Q: What does r2SCAN+rVV10 give for the etch step *CuF + *F → CuF2(g) (the Cu is an adatom, and takes F from the terrace) on Cu(100) with 3.9 F per nm² on its terrace (1.01 nm² cell)?
A: The interatomic Cu-F distance in the activated complex (bond made by the reaction) is 2.41 Å, the copper-fluorine distance in the transition-state geometry, for the bond that breaks is 2.05 Å and the minimum possible magnitude of the TS imaginary frequency is 116 1/cm.